Zr4GeP2 (P2_1/m) by DFT-PBEsol => density of states within about 0.4 eV of the Fermi level 0.490 states/eV per atom
SrCuAs (P63/mmc) by r2SCAN+SOC (remark: doubtful: the gap is so narrow that the bands may be crossed or inverted) => calculated band gap 0.1 eV
Y2Sc2O (P4/mmm), neutral Sc-on-Y antisite, 30-atom cell, from the pure elements by TM (remark: doubtful: it includes the strain energy of another functional's geometry) => formation energy 0.3 eV
Sr2Pd4P3Sb (P-4m2), point defect Sn_Sb, substituted fraction x = 1/4 by WC (remark: doubtful: it includes the strain energy of another functional's geometry) => substitution energy 0.0 eV
ordered Ta0.25Nb0.75Ru (P4/mmm), (110) surface plane, 4.3 Å thin film by DFT-r2SCAN => density of states within about 0.2 eV of the Fermi level 0.926 states/eV per atom
ZrSn4S2Se8 (Cm) by r2SCAN+D3(BJ) => calculated band gap 0.5 eV
CaNiAgGe (P4/nmm), (100) surface plane, 5.9 Å thin film by DFT-HSE06 (remark: doubtful: it includes the strain energy of another functional's geometry) => surface energy 0.7 J/m²
SrAuAg (Pnma), (110) surface plane, 6.0 Å thin film by SG4 => calculated band gap 0.0 eV
Pd3In7 (Im-3m), point defect Hf_In (7-fold site), substituted fraction x = 1/28 by DFT-PBEsol => density of states within about 0.4 eV of the Fermi level 0.262 states/eV per atom
Zr4SnPN2 (P-6m2) by DFT (LDA) => density of states within about 0.4 eV of the Fermi level 0.388 states/eV per atom
ordered W0.25Mo0.75Ru (P-6m2), (11-20) surface plane, 6.9 Å thin film by DFT-HSE06 (remark: doubtful) => density of states within about 0.2 eV of the Fermi level 0.837 states/eV per atom
Fe6Ga2B (P31m), point defect Fe_Ga^0, simulation box of 27 atoms by HISS => density of states within about 0.4 eV of the Fermi level 0.221 states/eV per atom, spin polarisation near the Fermi level -47.30 %, net spin moment of the cell 51.67 μB, largest spin moment on one atom 3.195 μB
Co2AgCu3 (P3m1) by PET-OMat-S (machine-learned potential) => shear modulus (Hill average) 48.08 GPa, Young's modulus (Hill average) 129.6 GPa, elastic constant C11 226.4 GPa, elastic constant C12 126.6 GPa, elastic constant C13 86.35 GPa, elastic constant C33 231.4 GPa
HCoO2 (R-3m), point defect V_H^0, 64-atom supercell, referenced to the pure elements by DFT-HSE06 (remark: doubtful: it includes the strain energy of another functional's geometry) => formation energy 2.9 eV
V2ZnN (P6_3/mmc), (10-10) surface plane, 12.4 Å thin film by BEEF-vdW => work function 4.3 eV
CdHg2Se2Te (Cmc21), (110) surface, 19.8 Å film by DFT-HSE06 => calculated band gap 1.0 eV